DFT results

| Compound | Space group | Case | Theory | Remark | on-site IFC of Te (softest axis) [eV/Å²] | Te self-force constant in the principal direction of intermediate stiffness [eV/Å²] | on-site spring constant k_max of tellurium in the direction of greatest stiffness [eV/Å²] |
|---|---|---|---|---|---|---|---|
| diamond cubic Si | Fd-3m | Te on Si's site, neutral | HSE06 | rough, as its electronic state depends on the k-points; the force constants are rough | 8.3 | 8.3 | 9.4 |